Simulation summary

r2SCAN gives TiAu2 (I4/mmm, tetragonal) (+0.8% biaxial strain in the (001) plane) a net magnetization of 0.17 μB/atom.
PBEsol predicts that CoFe (Amm2, orthorhombic) has a net magnetization of 2.17 μB/atom. When CoFe (ordered CsCl type, Pm-3m) is measured, the saturation moment per atom is 2.5 μB (298 K, atomically ordered, approximate value).